{"formula": "Nb3Cl8", "case": "sheet, on the lattice of Nb3Br8", "xc": "DFT (LDA)", "mean distance to the nearest neighbour [Å]": 2.456, "height between the outermost atoms [Å]": 3.338, "mean distance from the Cl site to its first shell of neighbours [Å]": 2.485}
{"formula": "MgTlH3", "sg": "Pm-3m", "case": "(110) in-plane biaxial strain of +3%, no out-of-plane cell relaxation", "xc": "PET-OMAD-S (machine-learned potential)", "energy relative to the unstrained cell [meV/atom]": 6.403, "mean in-plane stress, positive in tension [GPa]": 2.580}
{"formula": "TaNbW2Al12", "sg": "Pmmm", "xc": "BLYP", "density of states within about 0.4 eV of the Fermi level [states/eV per atom]": 0.395}
{"formula": "L12 TaRh3", "xc": "LAK", "density of states within about 0.2 eV of the Fermi level [states/eV per atom]": 0.510, "mean Fermi velocity [10⁵ m/s]": 5.330}